Simulation summary

Ta3Mo3Ge2Si in P-62m by MS-PBEl -> average volume per atom 15.5 Å3/atom
MnAl2S2Se2 in P1 by DFT-HSE06 -> average volume per atom 23.8 Å3/atom
Mg2STe in P3m1, at 2 GPa by GAM -> average volume per atom 27.4 Å3/atom
Zr3S3Se2Te in P3m1 by r²SCAN+D3(BJ)+SOC -> average volume per atom 24.9 Å3/atom
pyrite-type zinc dioxide, +0.5% biaxial strain in the (110) plane by PBEsol+D3 -> average volume per atom 9.6 Å3/atom
Ag2GeS2Se in Cmc2_1 by PET-OMat-S (machine-learned potential) -> average volume per atom 24.2 Å3/atom
ordered In0.5Ga0.5As0.25P0.75 in R3m, at 2 GPa by DFT-PBEsol -> average volume per atom 22.9 Å3/atom
Cs2ZnCl2Br2 in I4/mmm by DFT (LDA) -> average volume per atom 29.9 Å3/atom